With r²SCAN shifted to the HSE06 gap, we obtain for Gd2CF2 (P-3m1) a calculated absorption onset relative to the band gap of 0.06 eV, a direct-transition absorption onset at α = 10 × 10⁴ cm⁻¹ of 2.09 eV, an absorption coefficient at 589 nm from direct transitions of 11 per μm and an ideal solar cell efficiency for a 0.5 μm thick absorber with direct absorption only of 24.1 %.

With r²SCAN+rVV10, we obtain for GdBi3O4Br4 (P4mm) a formation enthalpy of -1.8 eV/atom.

With r²SCAN+rVV10, we obtain for Ag4TiTe4 (I-42m) a C11 of 60.0 GPa, a C12 of 36.0 GPa, a C13 of 38.9 GPa, a C33 of 59.0 GPa, a C44 of 10.9 GPa and a C66 of 20.1 GPa.

Calculations on TiWAs4 (Cm) with r2SCAN meta-GGA yield a C46 of 12.8 GPa.

With r2SCAN meta-GGA, we obtain for Fe2Co2Al (R-3m) a volume per atom of 12 Å³ per atom.

Calculations on Y3Pd7Ge2 (I4/mmm) with r2SCAN meta-GGA yield an Y 4d contribution to N(E_F) in states per eV per Y atom of 0.67, a Pd 4d contribution to N(E_F) in states per eV per Pd atom of 0.26, a Ge 4s contribution to N(E_F) in states per eV per Ge atom of 0.028 and a Ge 4p contribution to N(E_F) in states per eV per Ge atom of 0.61.

With r2SCAN meta-GGA, we obtain for Ac5Os2O12 (C2/m) a volume per atom of 16 Å³ per atom.

Calculations on AgCuF6 (R-3) with r2SCAN meta-GGA yield a formation enthalpy of -1.4 eV/atom.